At the DD-PBE0 level, BSF in P3m1, no. 156 (at the lattice parameters of BSeF) shows a theoretical lowest direct bandgap of 6.080 eV.

According to DD-RSH-CAM, LuScV₂O₈ in I-4, no. 82 has a theoretical lowest direct bandgap of 5.069 eV.